Simulation summary

Compound & Space group & System & Method & Remark & Result \\
\hline
reaction Ru(CH2CHCH2)2(cod)* → Ru(CH2CHCH2)2* + cod* on Ru(0001) precovered with 7.5 NH per nm² & - & 1.59 nm² cell, cod: 1,5-cyclooctadiene & harmonic transition-state theory on RPBE//rev-vdW-DF2 & the layer has a lower arrangement that the search missed; may be too fast, as any rise to the separated fragments isn't counted & log₁₀ of the reaction probability per gas-surface collision at 300 °C, without blocking by the layer -22.5 \\
NH$_{2}$/OH/NH-terminated a-Si$_{2}$N$_{2}$O (1.7, 3.4 and 3.4 groups/nm², respectively) & - & etch step (*NH)(*O)SiF2 + HF(g) + H2O(g) → (*O)SiF3···*NH2 + H2O(g) (HF adding across the Si-N back bond, with H2O as the proton's relay; once the site has reacted with 1 HF), at the Si that starts bonded to F at 1.58, F at 1.60, O at 1.62 and N at 1.68 Å, 1.18 nm² cell & transition-state theory on RPBE//r²SCAN+rVV10 & r2SCAN+rVV10 missed its lab check on barriers; a higher saddle may lie on the way; a lower path may exist; its edge-sharing tetrahedra may be unusually reactive; one patch of a glass that a learned potential made; one site of one small amorphous model; the surface is metastable, as it has a lower form & decadic logarithm of the barrier-crossing rate constant in s⁻¹ from the adsorbed state at 25 °C -20.2; decadic logarithm of the barrier-crossing rate constant in s⁻¹ from the adsorbed state at 250 °C -6.7; decadic logarithm of the barrier-crossing rate constant in s⁻¹ from the adsorbed state at 600 °C 0.4 \\
zincblende SiGe & F$\bar{4}$3m & selenium incorporated on the silicon sublattice (Se$_\text{Si}$), an ordered alloy, charge +1, spin 1/2, about Td symmetry, nucleus: Ge with 4 Si at 2.40 Å, 6.6 Å from the atom with the most spin, mean of 12 alike & r²SCAN on HSE06 geometries & - & Voronoi atomic spin population ρ 0.001 electrons \\
amorphous oxide of Ga and Zn in the atomic ratio 5:1 & - & O atom (bonded to 1 Ga and 2 Zn; to 2 Ga and 2 Zn without the defect; 3.31 Å from the defect) at interstitial H (charge -1; as a hydroxyl; nearest metals Zn at 2.5 Å, Ga at 2.5 Å, Ga at 2.6 Å, Ga at 2.6 Å and Ga at 2.8 Å) & r²SCAN & such values missed their lab check; a learned potential made the glass; metals trap two of the electrons & ¹⁷O NMR quadrupolar coupling parameter C_Q -3.34 MHz; electric field gradient asymmetry parameter 0.39 \\
Si$_{2}$CN$_{4}$ & Aea2 & nickel interstitial (Ni$_\text{i}$) & r²SCAN with HSE06 band edges & a lower state may be missing; less sure for a partly filled d or f shell; an unsure finite-size correction; the host's gap may be too narrow & transition level ε(+/2+) measured from the VBM 1.45 eV; transition level ε(+/2+) measured down from the CBM 4.32 eV \\
amorphous oxide with a metal composition of In:Ga:Zn = 2:3:1 & - & In atom (bonded to 5 O at 2.07 to 2.19 Å), defect-free, quenched sample 8 & r²SCAN with semicore states & such values missed their lab check, which had only other elements; a learned potential made the glass & QCC C_Q for In-115 208 MHz \\
Si-Si back-bond oxidation of corner SiF-Si on an H-saturated Si10 cluster mimicking a (111) silicon face, by HO$_{2}$⁻ anions in water & - & 3 further explicit waters, etchant at 1 mol/L, multistep oxidation & r²SCAN-D4/SMD//B3LYP-D4 & this method missed its lab check; the change with temperature is unreliable & decadic logarithm of the Eyring–Polanyi rate per bond in s⁻¹ at 80 °C with etchant at 1 mol dm⁻³ 4.7 \\
polar orthorhombic (Pca21) Hf$_{0.75}$Zr$_{0.25}$O$_{2}$ with Sr on 3.12% of the cation sites and compensating vacancies on 1.56% of the O sites & - & stress-free, one quasi-random Hf23Zr8SrO63 cell, uniform polarization reversal with the polar and spacer layers swapping roles & r²SCAN+rVV10 & another path to the same state is lower & V$_{TS}$ per cation 35.69 Å³; calculated band-gap energy (at the transition state) 4.09 eV \\